Task: estimate the ωB97M-V//ωB97X-D3(BJ) result for the gas-phase ligand exchange SiH2I2 + BH3 → SiH3I + BH2I (remark: not checked against measurements).
Answer: enthalpy of reaction at 298 K 3.6 kJ/mol, Gibbs free energy of reaction at 100 °C and 1 bar -0.9 kJ/mol, Gibbs free energy of reaction at 200 °C and 1 bar -2.2 kJ/mol, Gibbs free energy of reaction at 300 °C and 1 bar -3.6 kJ/mol and Gibbs free energy of reaction at 400 °C and 1 bar -5.0 kJ/mol

Q: What does ωB97M-V//PBE0-D3(BJ) give for the gas-phase reaction Ru(MeCp)2 → Ru(MeCp) + MeCp (remark: not checked against measurements; unsure, as CCSD(T) disagrees)?
A: The reaction enthalpy at 298 K is 570.0 kJ/mol.

Task: estimate the CCSD(T)//ωB97X-D3(BJ) result for gas-phase ligand exchange between CuI and AlCl3 to form CuCl and AlCl2I (remark: not checked against measurements).
Answer: enthalpy of reaction at 298 K 53.1 kJ/mol

Q: What does ωB97M-V//PBE0-D3(BJ) give for the gas-phase reaction CH2CHCHCCH2 → CH2CHCHCCH + H?
A: The reaction enthalpy at 298 K is 352.6 kJ/mol.

Q: What does r2SCAN+rVV10//PBE0-D3(BJ) give for the gas-phase reaction Al(CH3CH(CH2)CH3)2(iPr-amd) → Al(CH3CH(CH2)CH3)2 + iPr-amd (iPr-amd: N,N'-diisopropylacetamidinate) (remark: not checked against measurements)?
A: The reaction enthalpy at 298 K is 490.5 kJ/mol.

Task: estimate the ωB97M(2)//PBE0-D3(BJ) result for the gas-phase reaction WCp2H2 + H2O → WCpH2(OH) + CpH (remark: not checked against measurements).
Answer: reaction enthalpy at 298 K 174.0 kJ/mol

Task: estimate the PW6B95-D3(BJ)//ωB97X-D3(BJ) result for the protonolysis reaction SnCl2(g) + CH3OH(g) → Sn(CH3O)Cl(g) + HCl(g).
Answer: enthalpy of reaction at 298 K 52.9 kJ/mol

Q: What does CCSD(T)//ωB97X-D3(BJ) give for the formation of Ir(CO)4 and H2O from IrH(CO)4 and OH via gas-phase abstraction (remark: the same calculation in ωB97M-V missed its lab check on transition metals' reaction enthalpies; strong spin-orbit coupling is left out)?
A: The enthalpy of reaction at 298 K is -182.9 kJ/mol.

Task: estimate the CCSD(T)//ωB97X-D3(BJ) result for the gas-phase ligand exchange TaCl5 + AlH(CH3)2 → TaHCl4 + Al(CH3)2Cl (remark: not checked against measurements).
Answer: enthalpy of reaction at 298 K -52.7 kJ/mol

Q: What does PBE0-D3(BJ) give for the gas-phase reaction GaH2(tBu) → GaH + isobutane (remark: not checked against measurements)?
A: The reaction enthalpy at 298 K is 36.1 kJ/mol and the reaction entropy ΔSr (298 K, 1 bar) is 115 J/(mol K).

Task: estimate the ωB97M-V//ωB97X-D3(BJ) result for Sn(CH3)4 + SiH4 → Sn(SiH3)(CH3)3 + CH4 (silylation, gas phase) (remark: not checked against measurements).
Answer: enthalpy of reaction at 298 K -37.8 kJ/mol, Gibbs free energy of reaction at 100 °C and 1 bar -41.6 kJ/mol, Gibbs free energy of reaction at 200 °C and 1 bar -42.2 kJ/mol, Gibbs free energy of reaction at 300 °C and 1 bar -42.7 kJ/mol and Gibbs free energy of reaction at 400 °C and 1 bar -43.2 kJ/mol

Q: What does RPBE//PBE0-D3(BJ) give for the gas-phase reaction MoH2Cp2 → MoCp2 + H2 (remark: not checked against measurements)?
A: The reaction enthalpy at 298 K is 93.6 kJ/mol.